Simulation summary

We ran RPBE on CuO3Y (Pbcm) (compare: mixture) and found that its bandgap computed using the RPBE functional is 0.95 eV.